Computed values

PbIBr (Pnma) | r2SCAN with spin–orbit coupling | spin splitting of the valence band: 0.00 meV | α (VB spin splitting): 0.00 eV Å | spin splitting Δ$_{CB}$: 0.00 meV | spin-splitting strength α in the conduction band: 0.00 eV Å
monoclinic NaSr$_2$LaSe$_4$ (P2/m, monoclinic) | r2SCAN+rVV10 | conduction-band effective mass along the [101] axis: 0.35 m₀ | electron mass parallel to the b-axis: 0.35 m₀ | conduction-band effective mass along the [10$\bar{1}$] axis: 3.6 m₀
monoclinic Zr$_2$RhAs (P2$_1$/m, monoclinic) | r2SCAN | colour parameter L*: 74 | CIELAB a*: 1 | colour coordinate b*: 0.00 | CIELAB chroma: 1
cubic TiCo$_4$Ir (F$\bar{4}$3m, cubic) | r2SCAN | Ti-site μ$_{spin}$ magnitude (incl. SOC): 0.64 μ_B | Co-site μ$_{spin}$ magnitude (incl. SOC): 1.90 μ_B | Ir-site μ$_{spin}$ magnitude (incl. SOC): 0.64 μ_B | total spin magnetic moment with spin-orbit coupling: 6.97 μB per formula unit
CsDyMo2O8 (P2/c, #13) | r2SCAN | hole effective mass along the c axis: 2.3 m₀ | m$_h$* (∥ b): 3.2 m₀ | hole effective mass along a*: 47 m₀
Nb2Mn3Pt (R-3m) | r2SCAN | V$_{zz}$(Nb): -2.43 ×10²¹ V/m² | EFG asymmetry parameter η at the Nb site: 0.21 | Nb quadrupolar coupling constant C$_Q$ (absolute value): 18.8 MHz | highest Nb NQR frequency: 3.13 MHz | V$_{zz}$(Mn): -2.56 ×10²¹ V/m² | EFG asymmetry parameter η at the Mn site: 0.22
orthorhombic ZrSnS$_3$ (Pnma, orthorhombic) | r2SCAN+rVV10 shifted to the HSE06 gap | refractive index at 589 nm for light polarized along a: 3.42 | index of refraction for b-polarized light (589 nm): 3.51 | n (E ∥ c, λ = 589 nm): 3.42
tetragonal Ru$_2$FeAl (P4/mmm, tetragonal) | r2SCAN | magnetic moment per atom: 0.00 μB per atom